TmRh2Si2 (I4/mmm) by r²SCAN -> ε_2 at 3 eV excluding the intraband (Drude) term 9.5, ε_2 at 5 eV excluding the intraband (Drude) term 7.2
YAl5 (P6322) by r²SCAN -> ε′(633 nm) -22, imaginary part of the dielectric function at 633 nm 35